DFT results

Cd₅SSeTe₃ [R3m, #160] by MACE-MPA-0 (machine-learned potential) → bulk modulus K 37 GPa
lead tin mercury selenide (Pb₃Sn₂HgSe₆) [C2/m, #12] by PBEsol → bulk modulus K 56 GPa
SrGeP₂O₈ [C2/m, #12] by PBEsol → bulk modulus K 82 GPa
Mg2CoPN4 [I-42m] by MACE-MPA-0 (machine-learned potential) → bulk modulus K 169 GPa
sodium vanadium oxide (NaVO₂) [P2/c, #13] by SevenNet-0 (machine-learned potential) → bulk modulus K 100 GPa
Pt₂CoAl₄ intermetallic [P4/mmm, #123] by r²SCAN → bulk modulus K 163 GPa
MgPb₂Si₂O₇ [P-42₁m, #113], lattice parameters set to Ca₂MgSi₂O₇ values by SevenNet-0 (machine-learned potential) → bulk modulus K 100 GPa
vanadium tin oxide (VSnO₄) [Pmc2₁, #26] by CHGNet 0.3.0 (machine-learned potential) → bulk modulus K 70 GPa